We ran DFT-LDA on a sheet of CoSeBr in C2/m (3 layers) and found that its electron affinity (EA) is 4.83 eV. When Fe_In (next to 2 In and 10 Sr) in In₃O₂Sr₇ in P2/m, No. 10 (1 in 6) is calculated with r2SCAN meta-GGA, the N(E) within ~0.4 eV of EF is 0.436 states/eV per atom, the electron spin polarization in an energy window around EF is -4.54 %, the cell spin magnetic moment is 3.575 μB and the largest atomic spin magnetic moment is 3.282 μB. We ran vdW-DF2 on the (100) surface of Al₂AsCuSe₂ in I4̄m2, No. 119 (3.9 Å film) and found that its E_vac − E_VBM is 4.98 eV. When the (001) surface of Ta2WMo8 in C2/m (13.6 Å film) is calculated with DFT (PBEsol), the work function φ is 3.87 eV. When CdCu₂GeSe₂Te₂ in P1, No. 1 is calculated with r²SCAN0, the calculated band gap is 1.70 eV. When the (001) surface of scheelite-type EuO₄V (8.5 Å film) is calculated with r2SCAN meta-GGA, the magnetic moment is 1.00 μ_B/atom. When the (101̄0) surface of AlGa₂Rh₄Y in R3̄m, No. 166 (5.0 Å film) is calculated with HSE06 hybrid DFT, the work function φ is 3.89 eV. When As₄LaLuNa₆ in C2/m, No. 12 is calculated with DFT (PBEsol) (remark: doubtful), the me* is 0.15 mₑ. When the (112̄0) surface of CoFe₅ in P3̄m1, No. 164 (4.0 Å film) is calculated with DFT (PBEsol), the surface energy is 2.78 J/m^2. When Co₂Hf₃Zn₃ in P6̄2m, No. 189 is calculated with r2SCAN meta-GGA, the a-axis length is 6.751 angstrom, the length of lattice vector c is 3.246 angstrom, the mass density is 11.01 g/cm^3, the mean nearest-neighbor separation is 2.616 angstrom and the shortest nearest-neighbor distance is 2.589 angstrom. When AsLa₂Te in P4/mmm, No. 123 is calculated with DFT-LDA, the N(E) within ~0.4 eV of EF is 0.499 states/eV per atom. We ran MACE-MPA-0 (machine-learned potential) on BiO₈SbSc₂ in Immm, No. 71 and found that its incompressibility is 162 GPa. We ran DFT (PBEsol) on the (100) surface of BaNiO₅Yb₂ in Immm, No. 71 (5.5 Å film) (remark: doubtful: the cells may be in different spin or electronic states, so their differences needn't come from the stated change; 4f moments left out) and found that its largest atomic spin magnetic moment is 1.545 μB. We ran DD-RSH-CAM on Al₃PSb₂ in Pm, No. 6 and found that its calculated maximum bandgap in the neighbourhood of the Fermi energy is 1.291 eV and its calculated energy gap between occupied and unoccupied states is 1.291 eV. We ran r²SCAN+SOC on V_N[0] (next to 1 Ta and 5 W) in MoN₆Ta₂W₃ in Cm, No. 8 (36-atom cell, from the pure elements) (remark: doubtful: it includes the strain energy of another functional's geometry) and found that its formation enthalpy is 0.36 eV. When Ni_Mn in Al₄FeMn in P4/mmm, No. 123 (1 in 4) is calculated with DFT (PBEsol), the a-axis length is 2.996 angstrom, the length of lattice vector c is 8.488 angstrom, the mean dopant–neighbour distance over the 8 closest atoms is 2.491 angstrom and the relative variation of the volume per atom is -0.245 %.